Formula	Symmetry	Method	Result
CsRbIn2I6	R3	r²SCAN+rVV10	mean Bader charge (Cs) 0.85 e; mean Bader charge (Rb) 0.87 e; mean Bader charge (In) 0.93 e; mean Bader charge (I) -0.60 e
orthorhombic CrFe6Al5	Cmmm	r2SCAN	mean Bader charge (Cr) 0.43 e; mean Bader charge (Fe) -1.28 e; mean Bader charge (Al) 1.45 e
orthorhombic ScZr3Ir4	Pmmm	r2SCAN	mean Bader charge (Sc) 1.61 e; mean Bader charge (Zr) 1.71 e; mean Bader charge (Ir) -1.69 e
monoclinic Ag13(AsO4)3I4	P2_1/m	r2SCAN	mean Bader charge (Ag) 0.56 e; mean Bader charge (As) 2.76 e; mean Bader charge (O) -1.20 e; mean Bader charge (I) -0.28 e